Calculated properties

Rb2SrSn2Se4 in C2/m, (010) surface, 8.4 Å film by TM => E_vac − E_CBM 2.7 eV
MnMgSi(100) surface in P4/nmm, #129, thickness t = 9.5 Å by HSEsol => density of electronic states g(E) within roughly 0.2 eV on either side of the Fermi level 0.284 states/eV per atom, spin polarisation near the Fermi level 7.26 %
Ir4AlIn2Sn3 in P2/m by PET-OMat-S (machine-learned potential) => Hill shear modulus 49.81 GPa, E_VRH 132.8 GPa, highest Γ-point phonon frequency of the simulation cell 292.1 cm⁻¹, ΔH_mix relative to Ir4In3Sn3 (P2/m) and Ir4Al3Sn3 (P2/m) -21.64 meV/atom, ν_VRH 0.333, longitudinal sound velocity vl (polycrystalline) 4.094 km s⁻¹
SnGe4S2Se3(11-20) surface in R3m, #160, thickness t = 5.9 Å by PBEsol (remark: doubtful: the cells may differ in a second way, such as a distortion that only some of them made, so their differences needn't come from the stated change) => computed Eg 0.5 eV
V4WRu in Cmmm by HSE06 (remark: doubtful: it includes the strain energy of another functional's geometry) => ΔHf -0.3 eV/atom
CdZn2S3 in R3m, Hg substituting for Zn (site 1 of 2), 1 in 8 by r2SCAN+D3(BJ) => energy of substitution 1.5 eV
MoWTi2Se8 in Imm2, #44, lead dopant on a titanium site (Pb_Ti), 1 out of 4 by SG4 => density of electronic states g(E) within roughly 0.4 eV on either side of the Fermi level 0.383 states/eV per atom
ZnNi4Y2As3 in P-4m2, #115, neutral nickel self-interstitial (Ni_i), 30 atoms per supercell by r2SCAN => maximum atomic displacement in the host lattice 0.373 angstrom
La3RhIn3Si2 in P31m, Sn substituting for In, 1 in 9 by HSE06 (remark: doubtful: it includes the strain energy of another functional's geometry) => energy of substitution 0.1 eV
Al7P4As3 in P1, #1, neutral missing phosphorus atom (v_P) (site 2 of 2), 28 atoms per supercell by optB88-vdW (remark: doubtful: the moment doesn't fit the electron count, so bands are partly filled on this k-mesh) => total spin magnetic moment of the cell 0.833 μ_B, largest local magnetic moment (spin contribution) 0.154 μ_B
In5Se in Cm, #8 by LDA => computed Eg 0.0 eV
AgNa2PO4 in I-42m, #121 by SevenNet-0 (machine-learned potential) => V/N 14 Å^3/atom